DFT results

HgMg4S2Te3 [Cm, #8]
functional: SCAN0
theoretical minimum vertical band gap: 2.948 eV